According to MS0, NaOsF6 [R-3] has a total magnetic moment per atom of 0.4 μ_B/atom. At the HSE12s level, YTiAg4 [No. 65] (remark: doubtful: the cells may be in different spin or electronic states, so their differences needn't come from the stated change) shows a total magnetic moment per atom of 0.2 μ_B/atom. According to PBEsol+SOC, Hf2TiMnAl3 [No. 183] (uniaxially strained by -2% along [11-20]) has a total magnetic moment per atom of 0.2 μ_B/atom. According to r²SCAN, CaMn2Bi2 [P-3m1] (remark: not the ground state) has a total magnetic moment per atom of 2.0 μ_B/atom. According to HSE06, CsErS2 [No. 166] (+1.2% (0001) biaxial strain) has a total magnetic moment per atom of 0.8 μ_B/atom. At the LDA level, FeRhCoSi [F-43m] shows a total magnetic moment per atom of 1.1 μ_B/atom. According to LAK, NiS2 [No. 205] (constrained to the AgS2 lattice) has a total magnetic moment per atom of 0.7 μ_B/atom. At the optB88-vdW level, Ni2ZrTiO6 [R3] shows a total magnetic moment per atom of 0.4 μ_B/atom. At the HSEsol level, CrCu8 [No. 139] shows a total magnetic moment per atom of 0.5 μ_B/atom. According to LDA, Re2MoS4Se2 [No. 187] has a total magnetic moment per atom of 0.0 μ_B/atom. At the HSE06 level, CoPtF6 [R-3] (-1.6% biaxial strain in the (10-10) plane) shows a total magnetic moment per atom of 0.4 μ_B/atom. According to PBEsol+SOC, VCu4 [No. 12] (remark: not the ground state) has a total magnetic moment per atom of 0.0 μ_B/atom.